First-principles data

compound; symmetry; system; functional; result
Li2Ta4O11; No. 167; electron transport; r2SCAN with spin–orbit coupling; "thermopower S with 1e+18 carriers/cm³ at 900 K -743 uV/K; thermopower S with 1e+19 carriers/cm³ at 900 K -544 uV/K; thermopower S with 1e+20 carriers/cm³ at 900 K -346 uV/K; thermopower S with 1e+21 carriers/cm³ at 900 K -147 uV/K"
Y2FeAlO6; P21/c; -; r2SCAN+U; "rms vibrational amplitude of yttrium along a single axis at T = 298 K 0.064 angstrom; rms vibrational amplitude of iron along a single axis at T = 298 K 0.060 angstrom; rms vibrational amplitude of aluminum along a single axis at T = 298 K 0.058 angstrom; rms vibrational amplitude of oxygen along a single axis at T = 298 K 0.070 angstrom"
Ba2TbNbO6; No. 87; -; r²SCAN; "electronic dielectric constant 4.47; ionic dielectric constant 39.1; real part of the refractive index 2.11; optical birefringence 0.014; sub-gap reflectivity R 0.128; electronic polarizability volume 19.5 Å³ per formula unit"
Mg2Ti3O8; No. 12; -; r²SCAN; "electron polaron coupling constant α 3.44; electron-polaron binding energy E_b 291 meV; electron polaron mass 4.0 m0; average longitudinal optical (LO) phonon energy 82 meV"